| Crystal | Space group | Case | Method | Magnetization M [μB per atom] |
|---|---|---|---|---|
| Fe3Pt2PdNi6 | Pmm2, no. 25 | P = 10 GPa | r²SCAN-L | 1.16 |